tetragonal P4mm PbTiO$_{3}$(001) ferroelectric capacitor with Pt(001) electrodes under short-circuit boundary conditions, 17 cation planes thick, ending in TiO2, fcc Pt strained to fit the film, abrupt single-domain model, with Hf in place of all the outermost cations at its top interface, polarized toward the top interface by LDA on r2SCAN+rVV10 geometries (remark: the same calculation in HSE06 missed its lab check) => electron barrier (interface that the polarization points away from) 0.84 eV, electron barrier (interface that the polarization points toward) 1.37 eV, hole barrier (interface that the polarization points away from) 0.84 eV, hole barrier (interface that the polarization points toward) 0.31 eV
shorted Al$_{0.67}$Sc$_{0.33}$N thin-film capacitor (wurtzite structure, (0001) orientation) with WN(0001) electrodes terminated by nitrogen, 8 cation monolayers, alloy ordered with zigzag chains of the minor cation, misfit taken up by straining the NiAs-type WN, atomically abrupt interfaces, no domain walls by TASK on r2SCAN+rVV10 geometries (remark: the same calculation in HSE06 missed its lab check; an electrode reconstructed; a band edge is near the Fermi level in r2SCAN+rVV10, so carriers may spill into the film) => electron barrier (interface that the polarization points away from) 3.26 eV, electron barrier (interface that the polarization points toward) 3.72 eV, hole barrier (interface that the polarization points away from) 0.72 eV, hole barrier (interface that the polarization points toward) 0.26 eV
shorted Al$_{0.75}$Sc$_{0.25}$N thin-film capacitor (wurtzite structure, (0001) orientation) with TiB$_{2}$(0001) electrodes terminated by boron, 8 cation monolayers, alloy ordered with zigzag chains of the minor cation, misfit taken up by straining the AlB$_{2}$-type TiB$_{2}$, atomically abrupt interfaces, no domain walls by r2SCAN+rVV10 (remark: the same calculation in HSE06 missed its lab check; the electrode is strained by up to 6.8%) => electron barrier (interface that the polarization points away from) 1.34 eV, electron barrier (interface that the polarization points toward) 2.66 eV, hole barrier (interface that the polarization points away from) 2.95 eV, hole barrier (interface that the polarization points toward) 1.63 eV
short-circuited Au(111)/wurtzite ZnO(0001)/Au(111) capacitor, 8 cation layers thick, fcc Au strained to match the film, abrupt interfaces, single domain by r2SCAN+rVV10 (remark: the same calculation in HSE06 missed its lab check; an electrode reconstructed; carriers spilled into the film in r2SCAN+rVV10, so barriers and fields reflect a pinned band edge, not the interface) => electron barrier (interface that the polarization points away from) 0.56 eV, electron barrier (interface that the polarization points toward) -0.03 eV, hole barrier (interface that the polarization points away from) 0.64 eV, hole barrier (interface that the polarization points toward) 1.23 eV
a shorted capacitor of wurtzite Al0.67Sc0.33N (0001) between B-ended ZrB2(0001) electrodes, 8 cation planes thick, ordered alloy with zigzag chains of the rarer cation, AlB2-type ZrB2 strained to fit the film, abrupt single-domain model by HSE06 band edges on the r2SCAN+rVV10 line-up (remark: this method missed its lab check) => electron barrier (interface that the polarization points away from) 1.55 eV, electron barrier (interface that the polarization points toward) 2.66 eV, hole barrier (interface that the polarization points away from) 2.87 eV, hole barrier (interface that the polarization points toward) 1.77 eV
short-circuited HfN(111)/Hf$_{0.5}$Zr$_{0.5}$O$_{2}$(001)/HfN(111) capacitor with a polar Pca2_1 film and Hf-terminated electrodes, d = 8 cation planes, ordered cation sublattice, B1-phase HfN strained to be commensurate with the film, one domain, abrupt junctions, P referred to the cubic fluorite parent phase by PBEsol with a finer k-mesh on r2SCAN+rVV10 geometries (remark: the same calculation in HSE06 missed its lab check; the electrode is strained by up to 5.3%; the film became distorted at an interface) => electron barrier (interface that the polarization points away from) 0.73 eV, electron barrier (interface that the polarization points toward) 0.45 eV, hole barrier (interface that the polarization points away from) 3.29 eV, hole barrier (interface that the polarization points toward) 3.57 eV
a shorted capacitor of wurtzite ZnO (0001) between Ir(111) electrodes, 8 cation planes thick, fcc Ir strained to fit the film, abrupt single-domain model by PBEsol with a finer k-mesh on r2SCAN+rVV10 geometries (remark: the same calculation in HSE06 missed its lab check; carriers spilled into the film in r2SCAN+rVV10, so barriers and fields reflect a pinned band edge, not the interface) => electron barrier (interface that the polarization points away from) -0.64 eV, electron barrier (interface that the polarization points toward) 0.16 eV, hole barrier (interface that the polarization points away from) 1.35 eV, hole barrier (interface that the polarization points toward) 0.55 eV
ferroelectric Pca2_1 Hf$_{0.5}$Zr$_{0.5}$O$_{2}$(001) film sandwiched between Ir(111) electrodes under short-circuit conditions, idealized single-domain stack with sharp interfaces, ordered alloy film of 8 cation planes, its in-plane lattice imposed on cubic close-packed Ir, polarization taken as the change from cubic fluorite by LDA on r2SCAN+rVV10 geometries (remark: the same calculation in HSE06 missed its lab check; the electrode is strained by up to 6.7%) => electron barrier (interface that the polarization points away from) 2.44 eV, electron barrier (interface that the polarization points toward) 2.53 eV, hole barrier (interface that the polarization points away from) 1.57 eV, hole barrier (interface that the polarization points toward) 1.48 eV
a shorted capacitor of polar (Pca21) Hf0.5Zr0.5O2 (111) between Ru(0001) electrodes, 6 cation planes thick, ordered alloy, hcp Ru strained to fit the film, abrupt single-domain model, polarization counted from cubic fluorite, with 1/2 O added and 1/2 H added for each outermost cation at its top interface, polarized away from the top interface by LDA on r2SCAN+rVV10 geometries (remark: the same calculation in HSE06 missed its lab check) => electron barrier (interface that the polarization points away from) 1.95 eV, electron barrier (interface that the polarization points toward) 1.73 eV, hole barrier (interface that the polarization points away from) 2.02 eV, hole barrier (interface that the polarization points toward) 2.24 eV
a shorted capacitor of wurtzite AlN (0001) between SrO-ended SrNbO3(001) electrodes, 8 cation planes thick, cubic perovskite SrNbO3 strained to fit the film, abrupt single-domain model by HSE06 band edges on the r2SCAN+rVV10 line-up (remark: this method missed its lab check; the electrode is strained by up to 5.7%; an electrode reconstructed; sensitive to spin) => electron barrier (interface that the polarization points away from) 3.98 eV, electron barrier (interface that the polarization points toward) 0.83 eV, hole barrier (interface that the polarization points away from) 1.59 eV, hole barrier (interface that the polarization points toward) 4.73 eV
tetragonal P4mm KNbO$_{3}$(001) ferroelectric capacitor with Pt(001) electrodes under short-circuit boundary conditions, 17 cation planes thick, ending in NbO2, fcc Pt strained to fit the film, abrupt single-domain model by HSE06 band edges on the r2SCAN+rVV10 line-up (remark: this method missed its lab check; sensitive to the k-mesh; carriers spilled into the film in r2SCAN+rVV10, so barriers and fields reflect a pinned band edge, not the interface) => electron barrier (interface that the polarization points away from) 0.27 eV, electron barrier (interface that the polarization points toward) -0.25 eV, hole barrier (interface that the polarization points away from) 2.64 eV, hole barrier (interface that the polarization points toward) 3.16 eV
ferroelectric Pca2_1 Hf$_{0.5}$Zr$_{0.5}$O$_{2}$(001) film sandwiched between W(110) electrodes under short-circuit conditions, 8 cation planes thick, ordered alloy, bcc W strained to fit the film, abrupt single-domain model, polarization counted from cubic fluorite, with 1 O added for each outermost cation at its top interface, polarized away from the top interface by PBEsol with a finer k-mesh on r2SCAN+rVV10 geometries (remark: the same calculation in HSE06 missed its lab check) => electron barrier (interface that the polarization points away from) 1.81 eV, electron barrier (interface that the polarization points toward) 1.65 eV, hole barrier (interface that the polarization points away from) 2.23 eV, hole barrier (interface that the polarization points toward) 2.40 eV
ferroelectric Pca2_1 Hf$_{0.5}$Zr$_{0.5}$O$_{2}$(001) film sandwiched between Re(0001) electrodes under short-circuit conditions, thickness: 8 cation planes, alloy: ordered, electrodes: hcp Re strained to the film, model: abrupt single-domain, P reference: cubic fluorite by r2SCAN+rVV10 (remark: the same calculation in HSE06 missed its lab check; the electrode is strained by up to 5.5%) => electron barrier (interface that the polarization points away from) 1.67 eV, electron barrier (interface that the polarization points toward) 2.26 eV, hole barrier (interface that the polarization points away from) 2.97 eV, hole barrier (interface that the polarization points toward) 2.37 eV
a shorted capacitor of wurtzite Al0.67Sc0.33N (0001) between Ti-ended TiB2(0001) electrodes, 8 cation planes thick, ordered alloy with zigzag chains of the rarer cation, AlB2-type TiB2 strained to fit the film, abrupt single-domain model by PBEsol with a finer k-mesh on r2SCAN+rVV10 geometries (remark: the same calculation in HSE06 missed its lab check; the electrode is strained by up to 6.8%; sensitive to spin) => electron barrier (interface that the polarization points away from) 0.41 eV, electron barrier (interface that the polarization points toward) 1.44 eV, hole barrier (interface that the polarization points away from) 2.53 eV, hole barrier (interface that the polarization points toward) 1.50 eV
shorted Al$_{0.75}$Sc$_{0.25}$N thin-film capacitor (wurtzite structure, (0001) orientation) with ZrB$_{2}$(0001) electrodes terminated by boron, 8 cation monolayers, alloy ordered with zigzag chains of the minor cation, misfit taken up by straining the AlB$_{2}$-type ZrB$_{2}$, atomically abrupt interfaces, no domain walls by RPBE on r2SCAN+rVV10 geometries (remark: the same calculation in HSE06 missed its lab check) => electron barrier (interface that the polarization points away from) 1.55 eV, electron barrier (interface that the polarization points toward) 2.68 eV, hole barrier (interface that the polarization points away from) 2.35 eV, hole barrier (interface that the polarization points toward) 1.23 eV
short-circuited MoN(0001)/HfO$_{2}$(111)/MoN(0001) capacitor with a polar Pca2_1 film and Mo-terminated electrodes, single-domain slab with 6 cation planes, MoN in the NiAs structure strained to fit it, atomically abrupt interfaces, polarization measured from the cubic fluorite structure by TASK on r2SCAN+rVV10 geometries (remark: the same calculation in HSE06 missed its lab check; the electrode is strained by up to 5.9%) => electron barrier (interface that the polarization points away from) 2.15 eV, electron barrier (interface that the polarization points toward) 2.03 eV, hole barrier (interface that the polarization points away from) 3.66 eV, hole barrier (interface that the polarization points toward) 3.78 eV
wurtzite-phase Al$_{0.67}$Sc$_{0.33}$N (0001) layer between two grounded Ti-terminated TiN (111) contacts, film thickness 16 cation planes, less abundant cation ordered in zigzag chains, rock-salt-structured TiN strained in-plane to match the film, atomically sharp interfaces, single-domain state by PBEsol on r2SCAN+rVV10 geometries (remark: the same calculation in HSE06 missed its lab check; the electrode is strained by up to 5.6%) => electron barrier (interface that the polarization points away from) 0.48 eV, electron barrier (interface that the polarization points toward) 1.46 eV, hole barrier (interface that the polarization points away from) 2.38 eV, hole barrier (interface that the polarization points toward) 1.39 eV
a shorted capacitor of wurtzite GaN (0001) between N-ended TiN(111) electrodes, 8 cation planes thick, rock-salt TiN strained to fit the film, abrupt single-domain model by PBEsol with a finer k-mesh on r2SCAN+rVV10 geometries (remark: the same calculation in HSE06 missed its lab check; the electrode is strained by up to 6.6%; an electrode reconstructed; sensitive to the k-mesh; in GaN, electron barriers came out too high and hole barriers too low) => electron barrier (interface that the polarization points away from) 0.78 eV, electron barrier (interface that the polarization points toward) 0.78 eV, hole barrier (interface that the polarization points away from) 1.15 eV, hole barrier (interface that the polarization points toward) 1.15 eV
tetragonal P4mm PbTiO$_{3}$(001) slab between two Ir-terminated IrAl(001) contacts held at the same potential, 16 cation planes thick, ending in TiO2 below and PbO above, CsCl-type IrAl strained to fit the film, abrupt single-domain model, polarized toward the top interface by RPBE on r2SCAN+rVV10 geometries (remark: the same calculation in HSE06 missed its lab check; the electrode is strained by up to 8.3%) => electron barrier (interface that the polarization points away from) 0.65 eV, electron barrier (interface that the polarization points toward) 0.61 eV, hole barrier (interface that the polarization points away from) 1.13 eV, hole barrier (interface that the polarization points toward) 1.17 eV
CoSi$_{2}$(001)/Pca2_1-HfO$_{2}$(001)/CoSi$_{2}$(001) junction in short circuit with Co termination of both electrodes, idealized single-domain stack with sharp interfaces, film of 8 cation planes, its in-plane lattice imposed on CoSi$_{2}$ (CaF2 prototype), polarization taken as the change from cubic fluorite by PBEsol in Quantum ESPRESSO on r2SCAN+rVV10 geometries (remark: the same calculation in HSE06 missed its lab check; the electrode is strained by up to 5.6%) => electron barrier (interface that the polarization points away from) 1.72 eV, electron barrier (interface that the polarization points toward) 2.87 eV, hole barrier (interface that the polarization points away from) 2.76 eV, hole barrier (interface that the polarization points toward) 1.61 eV
a shorted capacitor of polar (Pca21) Hf0.5Zr0.5O2 (001) between Mo(110) electrodes, 8 cation planes thick, ordered alloy, bcc Mo strained to fit the film, abrupt single-domain model, polarization counted from cubic fluorite, with 1/6 O removed for each outermost cation at its top interface, polarized away from the top interface by TASK on r2SCAN+rVV10 geometries (remark: the same calculation in HSE06 missed its lab check) => electron barrier (interface that the polarization points away from) 2.00 eV, electron barrier (interface that the polarization points toward) 1.74 eV, hole barrier (interface that the polarization points away from) 3.34 eV, hole barrier (interface that the polarization points toward) 3.60 eV
a shorted capacitor of tetragonal (P4mm) PbTiO3 (001) between SrO-ended SrVO3(001) electrodes, 17 cation planes thick, ending in TiO2, cubic perovskite SrVO3 strained to fit the film, abrupt single-domain model by r2SCAN+rVV10 (remark: the same calculation in HSE06 missed its lab check; sensitive to spin; carriers spilled into the film in r2SCAN+rVV10, so barriers and fields reflect a pinned band edge, not the interface) => electron barrier (interface that the polarization points away from) 0.85 eV, electron barrier (interface that the polarization points toward) -0.52 eV, hole barrier (interface that the polarization points away from) 1.11 eV, hole barrier (interface that the polarization points toward) 2.48 eV
a shorted capacitor of tetragonal (P4mm) BaTiO3 (001) between Pt(001) electrodes, 13 cation planes thick, ending in BaO, fcc Pt strained to fit the film, abrupt single-domain model by LDA on r2SCAN+rVV10 geometries (remark: the same calculation in HSE06 missed its lab check) => electron barrier (interface that the polarization points away from) 0.42 eV, electron barrier (interface that the polarization points toward) 0.75 eV, hole barrier (interface that the polarization points away from) 1.37 eV, hole barrier (interface that the polarization points toward) 1.03 eV
short-circuited Al(111)/wurtzite Al$_{0.67}$Sc$_{0.33}$N(0001)/Al(111) capacitor, 8 cation planes thick, ordered alloy with zigzag chains of the rarer cation, fcc Al strained to fit the film, abrupt single-domain model, with 2/3 N added for each outermost cation at its top interface, polarized toward the top interface by HSE06 band edges on the r2SCAN+rVV10 line-up (remark: this method missed its lab check; an electrode reconstructed) => electron barrier (interface that the polarization points away from) 1.28 eV, electron barrier (interface that the polarization points toward) 1.32 eV, hole barrier (interface that the polarization points away from) 2.99 eV, hole barrier (interface that the polarization points toward) 2.95 eV